Calculated properties

Compound, Space group, Case, Theory, Remark, Result
OH-terminated amorphous SiO2 (4.1 OH nm⁻²), -, "MoOF4 adsorbed on a full inhibitor layer of (dimethylamino)trimethylsilane (bound by SiMe3(NMe2) + H* → SiC3H9* + C2H7N; 2.8 per nm²), less one molecule per cell,, at a gas pressure of 10 Pa, in a 1.45 nm² simulation cell", transition-state theory on ωB97M-V//r2SCAN+rVV10, not checked against measurements; one patch of a glass that a learned potential made; the slab has a lower form; with estimated vibrations, "log10 of the equilibrium fractional coverage by the intact molecule, ignoring reactions (400 °C) -7.0"
OH-terminated amorphous HfO2 (6.7 OH nm⁻²), -, "HfCl4 adsorbed on a full inhibitor layer of (dimethylamino)trimethylsilane (bound by SiMe3(NMe2) + H* → SiC3H9* + C2H7N; 2.5 per nm²), less one molecule per cell,, cell footprint 1.19 nm²", r2SCAN+rVV10, one patch of a glass that a learned potential made, shortest distance from the molecule's Cl to the surface's Hf 2.69 Å; shortest distance from the molecule's Hf to the surface's O 2.03 Å; height of the precursor's Hf above the undisturbed layer's top heavy atom -3.0 Å; net Bader charge of the adsorbed molecule -0.18 e
CuAl2, I4/mcm, "free-standing 0.8 nm thick (100) film, 8 atomic layers, both faces Al-terminated and cut 1.09 Å above the next Al layer, 300 K, current along [001]", r²SCAN, not checked against measurements, ballistic conductance per width (Fermi level shifted by -0.2 eV) 8.89 G₀/nm; ballistic conductance per width (Fermi level shifted by -0.1 eV) 8.48 G₀/nm; ballistic conductance per width (Fermi level shifted by +0.1 eV) 8.22 G₀/nm; ballistic conductance per width (Fermi level shifted by +0.2 eV) 9.48 G₀/nm
the reaction CHOH* → CH* + OH* on Mo(111), -, -, harmonic transition-state theory on RPBE//rev-vdW-DF2, -, "log10 of the forward rate constant in s⁻¹ (200 °C) 11.1; log10 of the forward rate constant in s⁻¹ (300 °C) 11.5; log10 of the forward rate constant in s⁻¹ (400 °C) 11.8; log10 of the backward rate constant in s⁻¹ (300 °C, per site at unit coverages) -3.6"
isolated neutral Si–Ar atom pair, -, putative electronic ground state, scalar-relativistic r2SCAN, -, highest occupied orbital energy (0.15 Å apart) -3.63 eV; highest occupied orbital energy (0.2 Å apart) -2.18 eV; highest occupied orbital energy (0.25 Å apart) -5.96 eV; highest occupied orbital energy (0.3 Å apart) -7.91 eV; highest occupied orbital energy (0.35 Å apart) -8.42 eV; highest occupied orbital energy (0.4 Å apart) -5.44 eV
"bare NiSi(010), in the setting Pnma, whose b is the shortest axis", -, "surface Ni atom (bonded to 4 Si, and to C and Zn of the adsorbate; 0.2 Å above the adsorbate-free surface's top heavy atom) beside reacted ZnEt2 (split into C2H5Zn (on Ni and Si) and C2H5 (on Si)), coverage 0.44 per nm²", PBEsol ΔSCF on r2SCAN+rVV10 geometries, "its lab check passed, but had no case like this; the thin slab distorts; the surface is metastable, as it has a lower form; its calibration, in a metal, may not carry over; other products may be lower", "core-level Ni 2p3/2 binding energy (from the Fermi level, calibrated to one measured line) 852.91 eV"
α-aluminum oxide, -, "complex of an O interstitial and a Cl atom occupying an O lattice site, charge -1, atom: Al with 5 O at 1.79 to 2.04 Å and 1 Cl at 2.16 Å, 2.2 Å from the defect", r2SCAN ΔSCF, "such values missed their lab check, which had only other elements", core-level Al 2p binding-energy shift (relative to the perfect crystal) -0.48 eV; initial-state part of the Al 2p shift (relative to the perfect crystal) -0.37 eV; final-state (screening) part of the Al 2p shift (relative to the perfect crystal) -0.11 eV
amorphous In-Zn mixed oxide with a molar In-to-Zn ratio of 2:1, -, "O atom (bonded to 2 In and 2 Zn at 1.96 to 2.24 Å), defect-free quenched configuration #2", HSE06 on r2SCAN geometries, such values missed their lab check; a learned potential made the glass, quadrupole coupling C_Q of ¹⁷O -3.31 MHz
"OH-containing amorphous SiO2 (OH/Si molar ratio 1/6, cell composition Si36O75H6)", -, "reaction Si-O + HF → Si-F + H-O of one molecule with one Si-O bond, one bond selected for low E_product, r = 1.62 Å, θ(Si–O–Si) = 138°, nearest neighbors of attacked Si: 4 O, of leaving O: 2 Si", r2SCAN on r2SCAN+rVV10 geometries, not checked against measurements; the glass is a bond-switching model, energy of the molecule beside the bond before it reacts (relative to the free gas and the empty glass) -0.42 eV
gas-phase dissociation InMeF⁻ → InF⁻ + CH3, -, -, ωB97M-V//ωB97X-D3(BJ), not checked against measurements, dissociation energy at 0 K 2.24 eV
single Ag-for-Mo substitution 3.1 Å under the terminating Si plane of tetragonal MoSi2(112), -, -, r2SCAN+rVV10 on rescaled rev-vdW-DF2 geometries, the same calculation in rev-vdW-DF2 missed its lab check on pure metals, "substitution energy (Ag taken from solid Ag, Mo returned to solid Mo) 3.52 eV; segregation energy (from the like site 5.0 Å deep, negative if this site is favored) -0.62 eV"
hexagonal 4H polymorph of BaCeO3, -, "P31c symmetry, under stress-free conditions", r2SCAN+rVV10, not checked against measurements; the 4H hexagonal cell's phonons weren't tested, mean bond length of Ba 2.732 Å; effective coordination number of Ba 5.3; mean bond length of Ce 2.253 Å; effective coordination number of Ce 6
gaseous Ru(NH2)3⁻, -, "singlet, anion of: triamidoruthenium", r2SCAN-D4//ωB97X-D3(BJ), -, electronic energy of the triplet relative to the singlet 0.63 eV
gaseous Bi(SH)3, -, name: tris(sulfanyl)bismuth, ωB97M-V//ωB97X-D3(BJ), -, Bi 6p share of the extra electron's orbital in the relaxed anion 68 %; S 3p share of the extra electron's orbital in the relaxed anion 28 %; root-mean-square radius of the extra electron's orbital in the relaxed anion 2.2 Å
pristine (101) facet of anatase TiO2, -, "Cl atom (bonded to Ti of the surface) of the adsorbed product of the step HfCl4 → HfCl3* + Cl*, coverage 0.86 × 10¹⁴ cm⁻²", r2SCAN ΔSCF on r2SCAN+rVV10 geometries, not checked against measurements; the product may have lower forms, core-level Cl 2p3/2 binding-energy shift (relative to Cl bonded to Hf in gaseous HfCl4) -2.97 eV; initial-state part of the Cl 2p3/2 shift (relative to Cl bonded to Hf in gaseous HfCl4) -1.24 eV; final-state (screening) part of the Cl 2p3/2 shift (relative to Cl bonded to Hf in gaseous HfCl4) -1.73 eV
"aqueous conversion of [CrF2(H2O)3] (square pyramidal, quintet) to [CrF2(H2O)4] (octahedral, quintet)", -, reaction balanced with liquid water, ωB97M-V/SMD//B3LYP-D4 with 12 explicit outer waters and a learned potential's vibrations, not checked against measurements; unsure by about 10 kJ/mol, standard Gibbs energy change at 25 °C 5.0 kJ/mol